{"formula": "SrPdNiZn", "sg": "R3m", "case": "(11-20) surface, 8.5 Å film", "xc": "DFT-PBEsol", "E_vac − EF [eV]": 3.61}
{"formula": "LiPSr", "sg": "P6₃/mmc, No. 194", "case": "neutral missing strontium atom, 24-site supercell", "xc": "DFT-PBEsol", "calculated largest gap near EF [eV]": 1.075, "calculated electronic gap between occupied and empty levels [eV]": 0.000}
{"formula": "N₃O₃Y₈", "sg": "C222, No. 21", "xc": "DFT-r2SCAN", "DOS within ~0.4 eV of EF [states/eV per atom]": 0.518, "excess enthalpy over a mechanical mixture of I4/mmm Y₄N₃ and I4/mmm Y₄O₃ [meV atom⁻¹]": -16.34}
{"formula": "C₂ClFLa₂N₄", "sg": "Pm, No. 6", "xc": "DFT-r2SCAN", "E_form [eV per atom]": -1.70}
{"formula": "AuBi₂Pt", "sg": "R-3m, No. 166", "xc": "WC", "remark": "doubtful: it includes the strain energy of another functional's geometry", "E_form [eV per atom]": -0.10}
{"formula": "platinum monoboride", "case": "film, in (11-20) orientation,, ≈9-Å-thick layer", "xc": "vdW-DF2", "calculated energy gap [eV]": 0.00}
{"formula": "AlMgScY", "sg": "F-43m, No. 216", "case": "neutral yttrium-on-aluminum antisite, 32-site supercell", "xc": "DFT-r2SCAN", "DOS within ~0.4 eV of EF [states/eV per atom]": 0.746}
{"formula": "Al₂GdSi₂", "sg": "P-3m1, No. 164", "case": "neutral missing silicon atom, 30-site supercell", "xc": "DFT-PBEsol", "mean outward displacement of first-shell atoms from the defect site [Å]": -0.184, "maximum host-atom displacement Δr_max [Å]": 0.194}
{"formula": "Pb2SnSTe2", "sg": "P3m1", "case": "(11-20) surface, 6.6 Å film", "xc": "DFT-HSE06", "calculated energy gap [eV]": 0.99}
{"formula": "MoN₅TaW₃", "sg": "P3m1, No. 156", "case": "phosphorus at the nitrogen position (site 1 of 5), on 1 of 20 sublattice sites", "xc": "r2SCAN+D3(BJ)-ATM", "DOS within ~0.4 eV of EF [states/eV per atom]": 0.418}
{"formula": "BNTi₂(1 0 0) surface", "sg": "Cmcm, No. 63", "case": "d_slab = 4.7 Å", "xc": "HSE12s", "calculated energy gap [eV]": 0.00}
{"formula": "AgMg₃Sr₄", "case": "film, in (110) orientation,, thickness: approx. 11 Å, indexing: ordered cell, substitution: Eu for outermost Sr", "xc": "DFT-HSE06", "DOS within ~0.2 eV of EF [states/eV per atom]": 0.714, "spin polarisation of the electronic states near the Fermi level [%]": -6.71, "largest single-site spin moment (m_max) [μ_B]": 7.117}